Simulation summary

BaCaFeN₂ in C2/m, monoclinic was studied in r²SCAN, where its elastic constant (C46) equals 0.4 GPa.
The 99Ru Mössbauer spectrum of HfZrRuIr in F-43m was studied in r²SCAN, where its isomer shift against Ru metal (Ru) equals -0.14 mm/s and its quadrupole coupling (Ru) equals 0.00 mm/s.
Within r²SCAN, Sr2RuZnN in P4/mmm is found to have a reflectance (450 nm) of 59 %, a reflectance (550 nm) of 58 %, a reflectance (633 nm) of 57 % and a reflectance (650 nm) of 58 %.
MnICl in P2₁/c, monoclinic was studied in r2SCAN+U+rVV10 shifted to the HSE06 gap, where its refractive index at 589 nm (nearly perpendicular to the bc plane) equals 2.02, its refractive index at 589 nm (along b) equals 2.05 and its refractive index at 589 nm (at 7° from c) equals 2.07.
Rb₃Y₂PuSe₆ in C2/m, monoclinic was studied in r2SCAN+rVV10, where its net moment equals 0.42 μB per atom.
Within r2SCAN+rVV10, C₁₁H₁₄N₄O₅ in P1̄, triclinic is found to have a hole mass (at 3° from b) of 3.8 m_e, a hole mass (at 5° from the normal to the ab plane) of 12 m_e and a hole mass (at 11° from the normal to the bc plane) of 24 m_e.
LuNiP in P6₃/mmc, hexagonal was studied in r²SCAN, where its volume equals 15.9 Å³ per atom.
Within r²SCAN, CaIr₅Zn₇ in Imm2, orthorhombic is found to have a bulk modulus of 150 GPa.
Within r²SCAN, YAu₃ in P6₃/mmc, hexagonal is found to have a states at the Fermi level of 0.36 per eV per atom.
CeCrPO in P4/nmm was studied in HSE, where its calculated band gap equals 0.00 eV.
Cs₃NbTe₂S₂ in Fmm2, orthorhombic was studied in HSE, where its calculated least direct gap equals 2.43 eV, its calculated band gap with spin-orbit coupling equals 2.30 eV and its calculated least direct gap with spin-orbit coupling equals 2.36 eV.
Within r2SCAN+rVV10, K₃Bi₃UTe₈ in R3̄m, rhombohedral is found to have a volume of 38.4 Å³ per atom.
ZnIn₆Ga in Amm2, orthorhombic was studied in r²SCAN, where its absorption of a small sphere in water (400 to 700 nm) equals 3.5 μm²/μm³ and its absorption of a small sphere in water (700 to 1350 nm) equals 0.95 μm²/μm³.
NbAu₃ in P4/mmm, tetragonal was studied in r²SCAN, where its states at the Fermi level equals 0.53 per eV per atom.
Nb₃Fe₅B₂ in P4/mbm, tetragonal was studied in r²SCAN, where its mean Bader basin volume (Nb) equals 13.1 Å³, its mean Bader basin volume (Fe) equals 11.8 Å³ and its mean Bader basin volume (B) equals 8.5 Å³.
TaMoB₂ in Amm2, orthorhombic was studied in r²SCAN, where its reflectance (450 nm) equals 47 %, its reflectance (550 nm) equals 53 %, its reflectance (633 nm) equals 54 % and its reflectance (650 nm) equals 54 %.